Calculated properties

When an O atom (bonded to 1 In, 1 Ga and 1 Zn; 3.16 Å from the defect) at an O vacancy (charge +2; the missing O was bonded to 1 In, 1 Ga and 1 Zn; nearest metals Zn at 2.3 Å, In at 2.6 Å, Ga at 2.7 Å, Zn at 3.2 Å and In at 3.4 Å) in InGaZnO4 in the amorphous phase is calculated with HSE06 on r²SCAN geometries (remark: such values missed their lab check; a learned potential made the glass), the nuclear quadrupole coupling constant C_Q of ¹⁷O is 5.83 MHz. We ran HSE06 on r²SCAN geometries on an O atom (bonded to 3 Ga; 3.20 Å from the defect) at an O vacancy holding one H (charge +1; as H on metal; the missing O was bonded to 3 Ga; nearest metals Ga at 1.7 Å, Ga at 2.5 Å, Ga at 2.6 Å, Ga at 3.6 Å and Ga at 3.6 Å) in Ga2O3 in the amorphous phase (remark: such values missed their lab check; a learned potential made the glass; includes a lasting rearrangement of the glass) and found that its nuclear quadrupole coupling constant C_Q of ¹⁷O is 6.09 MHz. We ran HSE06 on r²SCAN geometries on an O atom (bonded to 1 In, 1 Ga and 1 Zn; 3.25 Å from the defect) at interstitial H (charge +1; as a hydroxyl; nearest metals Ga at 2.4 Å, Zn at 2.5 Å, Zn at 2.6 Å, Zn at 3.1 Å and Ga at 3.2 Å) in amorphous In-Ga-Zn-O (In:Ga:Zn = 5:1:3) (remark: such values missed their lab check; a learned potential made the glass; includes a lasting rearrangement of the glass) and found that its nuclear quadrupole coupling constant C_Q of ¹⁷O is 5.04 MHz. We ran r2SCAN on an O atom (bonded to 3 In; to 4 In without the defect; 3.06 Å from the defect) at an O vacancy holding one H (charge -1; as H on metal; the missing O was bonded to 2 In and 1 Ga; nearest metals In at 2.0 Å, In at 2.0 Å, In at 3.4 Å, In at 3.4 Å and In at 3.5 Å) in amorphous ternary oxide containing indium and gallium in a mole ratio of 3 to 1 (remark: such values missed their lab check; a learned potential made the glass; metals trap two of the electrons, and in HSE06 such forms are almost never as stable as charge +1) and found that its nuclear quadrupole coupling constant C_Q of ¹⁷O is 4.46 MHz and its EFG tensor asymmetry is 0.25.